Q: What does RPA+ on r2SCAN's orbitals give for interstitial S (S_{i}) diffusion in ZrO2 (monoclinic, +2 charge state) (remark: this method missed its lab check)?
A: The migration energy within the (1 0 0) plane is 2.39 eV.

Task: estimate the HSE06 result for interstitial Ar (Ar_{i}) diffusion in SnO (P4/nmm) (tetragonal, neutral) (remark: The lowest form's or the saddle's largest moves, in the smaller cell and then in HSE06, add up to over 0.8 Å, so HSE06's value is less sure).
Answer: migration barrier within the (0 0 1) plane 0.13 eV

Q: What does RPA+ on HSE06's orbitals give for interstitial Mo (Mo_{i}) diffusion in GaAs (zinc-blende, neutral) (remark: If the spin changes on the way, to 4 unpaired electrons, the barrier in r2SCAN could be as low as 1.26 eV; If the spin changes on the way, to 4 unpaired electrons, the barrier in HSE06 could be as low as 1.27 eV; If the spin changes on the way, to 2 unpaired electrons, the barrier in r2SCAN in the smaller cell could be as low as 1.69 eV)?
A: The 3D migration barrier is 2.13 eV.

Task: estimate the RPA+ on HSE06's orbitals result for C migration by the vacancy mechanism in Si2N2O (orthorhombic, on N's site, paired with a vacancy of N, charge 0) (remark: this method missed its lab check).
Answer: migration energy E_m parallel to [0 0 1] 5.67 eV

Task: estimate the r2SCAN result for interstitial F (F_{i}) diffusion in ZnTe (F-43m) (zinc-blende, -1 charge state).
Answer: 3D migration barrier 0.95 eV

Task: estimate the r2SCAN result for interstitial Ru (Ru_{i}) diffusion in GaN (wurtzite, +2 charge state) (remark: At the highest saddle the closed shell isn't the lowest electronic state; If the spin changes on the way, to 2 unpaired electrons, the barrier in r2SCAN could be as low as 2.25 eV; If the spin changes on the way, to 2 unpaired electrons, the barrier in HSE06 could be as low as 2.46 eV; this method missed its lab check).
Answer: migration energy within the (0 0 1) plane 2.56 eV

Task: estimate the CCSD(T) embedded in RPA+ result for W migration by the interstitial mechanism in Si (diamond-cubic, charge 0) (remark: At the highest saddle the closed shell isn't the lowest electronic state; If the spin changes on the way, to 2 unpaired electrons, the barrier in r2SCAN could be as low as 2.33 eV; If the spin changes on the way, to 2 unpaired electrons, the barrier in HSE06 could be as low as 2.27 eV; If the spin changes on the way, to 4 unpaired electrons, the barrier in r2SCAN in the smaller cell could be as low as 2.49 eV).
Answer: 3D migration barrier 2.78 eV

Task: estimate the RPA+ on r2SCAN's orbitals result for interstitial Ru (Ru_{i}) diffusion in InP (zinc-blende, +1 charge state, unpaired electrons: 3) (remark: The search reached its limit of time before it had tried every likely hop, so a lower path is likelier than usual).
Answer: 3D migration barrier 0.56 eV

Q: What does r2SCAN give for vacancy-assisted diffusion of substitutional Zr on Ta sites in Ta (Im-3m) (bcc)?
A: The 3D migration barrier is 0.88 eV, the maximum saddle-point energy of jumps in which the solute moves is 0.42 eV, the Arrhenius activation energy for diffusion is 3.41 eV, the E_form(vacancy) is 3.05 eV and the dopant–vacancy binding energy (positive for a bound pair) is 0.51 eV.

Task: estimate the HSE06 on a learned potential's paths result for migration of the Sr vacancy in SrGeOSe2 (P2_12_12_1) (ion charge: 2, path: the easiest).
Answer: activation barrier for hopping 0.84 eV

Q: What does HSE06 give for interstitial He (He_{i}) diffusion in AlAs (zinc-blende, neutral)?
A: The 3D migration barrier is 0.71 eV.

Q: What does HSE06 on a learned potential's paths give for migration of the O vacancy in corundum-type Ta2Mg4O9 (P-3c1) (ion charge: -2, path: the easiest)?
A: The activation barrier for hopping is 1.30 eV.